Q: What does DD-RSH-CAM give for sodium incorporated on the titanium sublattice in tetragonal PbTiO3 (P4mm) (remark: a charge may not be stable)?
A: The FWHM at 300 K of the luminescence from electron capture by a centre of charge -2 is 0.63 eV.

Q: What does DD-RSH-CAM give for strontium incorporated on the silicon sublattice in alpha-Si3N4 (P31c) (Wyckoff position 6c, coordinated by 4 N at an average distance of 1.74 Å) (remark: a charge may not be stable)?
A: The FWHM at 300 K of the luminescence from electron capture by a centre of charge -1 is 0.74 eV.

Q: What does DFT-HSE06 give for Cu on Ge's site in GeSi3 (P-4m2) (an ordered alloy) (remark: this method missed its lab check on levels)?
A: The FWHM at 300 K of the luminescence from electron capture by a centre of charge 0 is 0.21 eV.

Q: What does DFT-HSE06 give for C on Ba's site in rhombohedral BaTiO3 (R3m) (remark: not converged with the cell's size)?
A: The 300 K emission peak width (FWHM) for capture of a VBM hole by the +1 charge state is 0.71 eV.

Q: What does DFT-HSE06 give for molybdenum at an interstitial site in h-BN (remark: a lower state may be missing; this method missed its lab check on levels)?
A: The FWHM at 300 K of the luminescence from electron capture by a centre of charge +1 is 0.47 eV.

Q: What does DD-RSH-CAM give for Ag on Ga's site in CuAu-ordered GaAlAs2 (P-4m2) (an ordered alloy)?
A: The FWHM at 300 K of the luminescence from electron capture by a centre of charge -1 is 0.21 eV.

Task: estimate the DFT-HSE06 result for cadmium incorporated on the indium sublattice in ZnInGaO4 (R3m) (remark: may be too shallow; not checked against measurements).
Answer: FWHM at 300 K of the luminescence from electron capture by a centre of charge 0 0.49 eV

Q: What does DD-RSH-CAM give for chromium incorporated on the silicon sublattice in 4H-SiC (site 2b, first coordination shell 4 × C, average site–C distance 1.89 Å) (remark: this method missed its lab check on levels)?
A: The 300 K emission peak width (FWHM) for capture of a VBM hole by the -1 charge state is 0.47 eV.

Task: estimate the DD-RSH-CAM result for La on Al's site in wurtzite AlN (P63mc).
Answer: FWHM at 300 K of the luminescence from electron capture by a centre of charge +1 0.62 eV

Task: estimate the DFT-HSE06 result for La on Al's site in GaAl7N8 (Cm) (an ordered alloy, on the 2a site with 4 N neighbours at a mean 1.90 Å).
Answer: FWHM at 300 K of the luminescence from electron capture by a centre of charge +1 0.56 eV

Q: What does DD-RSH-CAM give for interstitial Li in wurtzite BeO (P63mc) (remark: a lower state may be missing; this method missed its lab check on levels)?
A: The 300 K emission peak width (FWHM) for capture of a VBM hole by the 0 charge state is 1.31 eV.

Task: estimate the DD-RSH-CAM result for potassium at an interstitial site in anatase TiO2 (remark: a lower state may be missing; this method missed its lab check on levels).
Answer: 300 K emission peak width (FWHM) for capture of a VBM hole by the 0 charge state 0.73 eV

Task: estimate the DD-RSH-CAM result for indium incorporated on the magnesium sublattice in MgAl2O4 spinel (Fd-3m) (remark: this method missed its lab check on levels).
Answer: 300 K emission peak width (FWHM) for capture of a VBM hole by the 0 charge state 0.81 eV

Task: estimate the DD-RSH-CAM result for Sb on S's site in zinc-blende CdS (F-43m) (remark: this method missed its lab check on levels).
Answer: FWHM at 300 K of the luminescence from electron capture by a centre of charge 0 0.39 eV

Q: What does DFT-HSE06 give for iron at an interstitial site in wurtzite GaN (P63mc) (remark: a lower state may be missing; this method missed its lab check on levels)?
A: The 300 K emission peak width (FWHM) for capture of a VBM hole by the +1 charge state is 0.52 eV.

Q: What does DFT-HSE06 give for nickel at an interstitial site in α-AlF3 (R-3c) (remark: a lower state may be missing; this method missed its lab check on levels)?
A: The FWHM at 300 K of the luminescence from electron capture by a centre of charge +2 is 0.90 eV.

Task: estimate the DFT-HSE06 result for phosphorus incorporated on the selenium sublattice in cristobalite-like GeSe2 (I-42d) (remark: not checked against measurements).
Answer: FWHM at 300 K of the luminescence from electron capture by a centre of charge 0 0.31 eV

Task: estimate the DFT-HSE06 result for iron at an interstitial site in alpha-Al2O3 (R-3c) (remark: a lower state may be missing; this method missed its lab check on levels).
Answer: FWHM at 300 K of the luminescence from electron capture by a centre of charge +3 0.78 eV

Task: estimate the DFT-HSE06 result for substitutional tin in diamond (C) (remark: not converged with the cell's size).
Answer: FWHM at 300 K of the luminescence from electron capture by a centre of charge +1 0.37 eV

Q: What does DFT-HSE06 give for lanthanum incorporated on the gallium sublattice in α-Ga2O3 (R-3c)?
A: The FWHM at 300 K of the luminescence from electron capture by a centre of charge +1 is 0.79 eV.

Task: estimate the DFT-HSE06 result for erbium incorporated on the indium sublattice in InAl7N8 (Cm) (ordered phase of the alloy).
Answer: FWHM at 300 K of the luminescence from electron capture by a centre of charge +1 0.56 eV

Task: estimate the DD-RSH-CAM result for Bi on S's site in 2H-WS2 (P63/mmc) (remark: this method missed its lab check on levels).
Answer: FWHM at 300 K of the luminescence from electron capture by a centre of charge 0 0.17 eV

Q: What does DFT-HSE06 give for arsenic incorporated on the hafnium sublattice in 1T-HfS2 (P-3m1) (remark: may be too shallow; a less sure level; this method missed its lab check on levels)?
A: The FWHM at 300 K of the luminescence from electron capture by a centre of charge 0 is 0.34 eV.

Task: estimate the DD-RSH-CAM result for P on Mg's site in rutile MgF2 (P42/mnm).
Answer: 300 K emission peak width (FWHM) for capture of a VBM hole by the 0 charge state 1.18 eV

Task: estimate the DD-RSH-CAM result for arsenic at an interstitial site in AlSb (F-43m) (remark: a lower state may be missing; a charge may not be stable; this method missed its lab check on levels).
Answer: FWHM at 300 K of the luminescence from electron capture by a centre of charge 0 0.23 eV

Task: estimate the DFT-HSE06 result for bromine incorporated on the selenium sublattice in α-As2Se3 (4e Wyckoff site, 2 As neighbours, mean distance 2.43 Å) (remark: this method missed its lab check on levels).
Answer: 300 K emission peak width (FWHM) for capture of a VBM hole by the 0 charge state 0.39 eV

Task: estimate the DFT-HSE06 result for tungsten incorporated on the aluminum sublattice in Al7BN8 (Cm) (ordered alloy, Wyckoff position 4b, coordinated by 4 N at an average distance of 1.90 Å).
Answer: 300 K emission peak width (FWHM) for capture of a VBM hole by the +1 charge state 0.71 eV

Task: estimate the DD-RSH-CAM result for palladium at an interstitial site in m-ZrO2 (remark: a lower state may be missing; this method missed its lab check on levels).
Answer: 300 K emission peak width (FWHM) for capture of a VBM hole by the +1 charge state 0.77 eV